DFT results

DFT (r2SCAN) predicts that a neutral S antisite on the Te site (S$_\text{Te}$) (next to 1 Cd and 3 Zn) in CdZn$_3$STe$_3$ [Pmm2] (32-atom supercell, referenced to the pure elements) has a formation enthalpy of -0.61 eV.
mBEEF gives a neutral Te vacancy (V$_\text{Te}$) in AuAsTe [Pca2$_1$] (24-atom supercell, referenced to the pure elements) (remark: doubtful: it includes the strain energy of another functional's geometry) a formation enthalpy of 2.09 eV.
DFT (PBEsol) gives Sr$_3$Au$_2$Sn$_2$ [C2/m] a volume of 29.8 A^3/atom.
hybrid DFT (HSE06) predicts that the HfTi$_3$C$_2$N$_2$(11-20) surface [R3m] (4.6 Å thick layer) has a work function Φ of 3.46 eV.
hybrid DFT (HSE06) predicts that In$_2$Ga$_2$P$_3$As [Fmm2] has a calculated largest energy gap near the Fermi level of 1.426 eV and a calculated ε(lowest unoccupied) − ε(highest occupied) of 1.426 eV.
DFT (r2SCAN) gives a neutral Sn vacancy (V$_\text{Sn}$) (site 1 of 2) in Pb$_4$Sn$_3$Te$_7$ [P-1] (28-atom supercell, referenced to the pure elements) (remark: doubtful: it includes the strain energy of another functional's geometry) a formation enthalpy of 0.77 eV.
SG4 predicts that the (001) surface of Pd4Ag3 [I4/mmm] (14.0 Å film) has a density of states within about 0.2 eV of the Fermi energy of 0.993 states/eV per atom.
MACE-MPA-0 (machine-learned potential) gives the (100) surface plane of Ga$_2$O$_3$ (gallium sesquioxide) [Pbcn] (7.4 Å thick layer) a surface formation energy of 1.08 J/m².
hybrid DFT (HSE06) predicts that the Ti$_5$Ru$_4$Al(101) surface [P4/mmm] (12.0 Å thick layer) has a density of states within about 0.2 eV of the Fermi energy of 0.414 states/eV per atom.
DFT (PBEsol) gives Pt$_2$SbSe$_3$ [P-3] a density of states within about 0.4 eV of the Fermi energy of 0.386 states/eV per atom.
DFT (r2SCAN) gives the RbAg$_3$Te$_2$(110) surface [C2/m] (8.7 Å thick layer) an EA of 2.80 eV.
rVV10 gives BiSb$_2$GaTe$_6$ [Cm] a volume of 34.2 A^3/atom.
hybrid DFT (HSE06) predicts that Y$_2$ScAu$_2$ [P4/mbm] (remark: doubtful: it includes the strain energy of another functional's geometry) has an E$_{form}$ of -0.72 eV atom⁻¹.
DFT (PBEsol) gives a Li-on-Zn substitution (Li$_\text{Zn}$) (site 3 of 3) in La$_2$CuZn$_4$Ga$_3$ [C222] (sublattice concentration 1/12) an energy of substitution of 0.56 eV.
AM05 predicts that a neutral Br vacancy (V$_\text{Br}$) (site 2 of 2) in Rb$_4$AuBr$_3$ [Cmmm] (32-atom supercell, referenced to the pure elements) (remark: doubtful: it includes the strain energy of another functional's geometry) has a formation enthalpy of 4.52 eV.
optB88-vdW gives BaPd$_3$Ge [Imma] a density of states within about 0.4 eV of the Fermi energy of 0.415 states/eV per atom.